First-principles data

HSE06 gives the In(Ga)-Mg(Ga) complex in wurtzite GaN (P63mc, hexagonal) (charge 0, spin 1/2, about C1 symmetry, nucleus: N with 2 Ga at 1.89 Å, 1 Mg at 2.03 Å and 1 In at 2.07 Å, 3.24 Å from the atom with the most spin) (remark: may not be the lowest state of this charge; the cell is far too small for this state; sensitive to the k-mesh) an isotropic ¹⁴N hfcc of 1.01 MHz, a nitrogen-14 anisotropic hyperfine parameter (A∥ − a)/2 of 2.18 MHz, a ¹⁴N quadrupole coupling constant e²qQ/h of -1.88 MHz, an asymmetry parameter η of 0.27, a local spin population from Voronoi analysis of 0.041 electrons and a N_s↑ − N_s↓ in the atom's PAW sphere of 0.001 electrons. rev-vdW-DF2 gives the reaction Cu(acac)2* → Cu(acac)* + acac* on Al-terminated θ-CuAl2(001) precovered with 1.6 acac per nm² (1.83 nm² cell, acac: acetylacetonate) (remark: this method missed its lab check on clean surfaces' barriers; the saddle has no imaginary mode on a rigid slab; the surface itself rearranges; the layer rearranges into a higher form than its reference, and a lower one may exist; the saddle is mainly another motion than the bond's breaking; the clean surface's value is doubtful) a coverage-induced shift of the transition-state energy from its clean-surface value, both relative to the gas phase of 0.30 eV. HSE06 predicts that the nitrogen vacancy with added hydrogen near the interface between Si3N4 and (001) silicon (3.7 Å into the amorphous Si3N4 from interface 1) (remark: one site in one model; one charge is only metastable; this method missed its lab check) has a defect level (0/-1) above E_V of silicon of 2.47 eV. r2SCAN+rVV10//rev-vdW-DF2 predicts that the splitting of surface-bound HI into hydrogen and iodine adatoms on the (111) face of rhodium precovered with 7.0 chlorine atoms per square nanometer (1.01 nm² cell) (remark: the same calculation in rev-vdW-DF2 missed its lab check on clean surfaces' barriers; an adsorbed state may be short-lived; the slab's lower magnetic state isn't used) has a transition-state energy relative to the adsorbed reactant of 0.23 eV. HSE06 on r2SCAN geometries gives a Ga atom (bonded to 4 O; 3.36 Å from the defect) at an O vacancy (charge 0; the missing O was bonded to 3 Ga; nearest metals Ga at 1.4 Å, Ga at 1.6 Å, Ga at 2.8 Å, Ga at 3.2 Å and Ga at 3.4 Å) in amorphous ternary oxide containing indium and gallium in a mole ratio of 1 to 5 (remark: such values missed their lab check; a learned potential made the glass) a ⁷¹Ga C_Q of -14.5 MHz. CCSD(T)//ωB97X-D3(BJ) predicts that the gas-phase oxidative addition Ru(CO)4 + GeH4 → RuH(GeH3)(CO)4 (remark: the same calculation in ωB97M-V missed its lab check on transition metals' reaction enthalpies) has an enthalpy change of the reaction at 298 K of -157.2 kJ/mol. r2SCAN+rVV10 gives the removal of one surface atom as SiCl(g) on 4H-SiC(0001), with one H on each top Si atom, after replacing 6.1 H per nm² by Cl (0.98 nm² cell) (remark: not checked against measurements; an upper bound; on the hexagonally stacked one of this polytype's two terraces) a removal energy at the easiest site found, with any ligands taken from the surface of 9.22 eV. HSE06 on r2SCAN+rVV10 geometries gives Ca-doped Pbcn Hf0.75Zr0.25O2 (3.12 cat.% Ca) with compensating O vacancies on 1.56% of O sites (stress-free, one quasi-random Hf23Zr8CaO63 cell) (remark: not checked against measurements) a HOMO energy relative to the polar Pca2_1 phase, anion-aligned of -0.27 eV and a CBM relative to the polar Pca21 phase's CBM, anion-aligned of -0.07 eV.